- L21 TaFe2Al, at 8 GPa: r²SCAN calculated lowest direct band-gap energy E_dir 0.779 eV
- Cs2AgAuTiS4 (C222): HISS calculated electronic band gap 2.4 eV
- NiAl2 (P-3m1): r²SCAN+rVV10 ΔH_f -0.3 eV atom⁻¹
- LiYS2 (I41/amd), +1.6% biaxial strain in the (001) plane: mBEEF volume 21 Å3/atom
- Hf3Te2 (I4/mmm): vdW-DF-C09 (remark: without LO-TO splitting) top zone-centre optical mode 165 cm⁻¹
- CsTl2InBr4 (P2/m): GGA-PBEsol ΔH_f -1.1 eV atom⁻¹
- Cu2Te2S (C2/m), -3% biaxial strain in the (001) plane: GGA-PBEsol (remark: without LO-TO splitting) top zone-centre optical mode 325 cm⁻¹
- SnGe6C (P3m1), +2.25% uniaxial strain along [0001], other dimensions held: HSE calculated electronic band gap 0.0 eV